Simulation summary

With DFT-PBE, we obtain for Bi substituting for V in Hf2TiVN4 (space group P2/m) (1 in 4) a DOS spin polarization near E$_{F}$ of -3.52 %.
Calculations on a boron dopant on a silicon site ($\mathrm{B_{Si}}$) (site 2 of 2) in ZrHfSi$_{2}$O$_{8}$ (space group I$\bar{4}$m2) (1 of 8 replaced) with DFT-PBEsol yield a net μ$_{spin}$ per cell of 1 μ_B and a max. atomic spin moment m$_{s}$ of 0.144 μ_B.
Calculations on a sheet of GeSSe with SCAN (remark: doubtful) yield an ionization potential (IP) of 6.33 eV.
With DFT (LDA), we obtain for Nb$_{3}$TaLi$_{2}$Na$_{2}$O$_{12}$ (space group R3) a θ$_{D}$ from elastic constants of 539.5 K.
With r2SCAN+rVV10, we obtain for a nitrogen dopant on a sulfur site ($\mathrm{N_{S}}$) in PdSeS (space group P2$_{1}$/c) (1 of 8 replaced) a calculated E$_{gap}$ (HOMO-LUMO) of 0.024 eV.
With DFT-PBEsol, we obtain for LaRbSi$_{4}$ (space group C222$_{1}$) a ΔE$_{f}$ of -0.21 eV per atom.
Calculations on the (100) surface of GaAl2NP2 (space group I-4m2) (7.3 Å film) with r2SCAN+D3(BJ) yield an ionization potential (IP) of 5.20 eV.
With DFT-PBE, we obtain for SnGeSi$_{6}$O$_{16}$ (space group C2) (remark: doubtful: it includes the strain energy of another functional's geometry) a mixing energy relative to GeSi$_{3}$O$_{8}$ and SnSi$_{3}$O$_{8}$ in the C2 structure of -0.040 meV atom⁻¹.
With DFT-r2SCAN, we obtain for the (010) surface of MnPd4Zn (space group P21/m) (4.1 Å film) (remark: not the ground state; doubtful: it includes the strain energy of another functional's geometry) a γ$_{surf}$ of 1.58 J/m².
With r2SCAN+rVV10, we obtain for NiCu4 (space group C2/m) a DOS within ~0.2 eV of E$_{F}$ of 0.451 states/eV per atom.
With vdW-DF-cx, we obtain for TiW3Cu4 (space group I4mm) a mean atomic volume of 13.9 Å3/atom.
With PBEsol+D3(BJ), we obtain for a (10$\bar{1}$0)-oriented surface of 2H-gallium antimonide (7.5 Å thin film) an ionization potential (IP) of 4.47 eV. Experiment gives GaSb (F-43m) an ionisation energy of 4.91 eV.